Calculations on the (010) face of Co3Si in Cmcm (7.3 Å film) with BEEF-vdW (remark: doubtful: it includes the strain energy of another functional's geometry) yield a surface energy of 2.5 J m-2.
Calculations on EuGeSiZn2 in Cmcm with r2SCAN meta-GGA yield a calculated band gap of 0.0 eV.
Calculations on AuCu5Zn2 in Pbam with DFT (PBEsol) yield a D(E) averaged from about 0.4 eV below to about 0.4 eV above E_F of 0.293 states/eV per atom.
With HSE06 hybrid DFT, we obtain for Na substituting for Ca in CaPtAl2 in R3m (1 in 8) (remark: doubtful) a D(E) averaged from about 0.4 eV below to about 0.4 eV above E_F of 0.312 states/eV per atom.
With r2SCAN meta-GGA, we obtain for the (110) face of S4Ti5 in I4/m (6.6 Å film) a mean nearest-neighbour (NN) spacing of 2.448 Å, a slab thickness between the outermost nuclei of 4.296 Å and a minimum distance between any two atoms of 2.422 Å.
Calculations on Sb substituting for Sc (site 1 of 2) in Y3ScO6 in R-3 (1 in 4) with DD-PBE0 yield a calculated max. energy gap near E_F of 4.417 eV and a calculated highest occupied to lowest unoccupied eigenvalue gap of 4.417 eV.
With r2SCAN+D3(BJ), we obtain for RuZr5 in P4/mmm a D(E) averaged from about 0.2 eV below to about 0.2 eV above E_F of 0.952 states/eV per atom.
With r2SCAN+SOC, we obtain for As_Si in IrMoSi in Pnma (1 in 8) a D(E) averaged from about 0.4 eV below to about 0.4 eV above E_F of 0.668 states/eV per atom.
Calculations on Ni6Au2Sn9Pb3 in Pm with DFT (PBEsol) yield a mean atomic volume of 20 Å3/atom.
With PET-MAD-S 1.6+D3(BJ) (machine-learned potential), we obtain for a sheet of AlAsSiS in P3m1 (2 layers) a cleavage energy of 0.3 J m-2.
With PBEsol+DMFT, we obtain for Pb_Sn in hexagonal SnTi3 (25% Pb) a max. long-lived d moment (PM state) of 0.284 μ_B and a maximum instantaneous local moment of a d shell of 1.700 μ_B.
Calculations on Zn_Sn in Sn3Y5 in P63/mcm (1 in 12) with HSE06 hybrid DFT yield a ΔE_sub of 1.8 eV.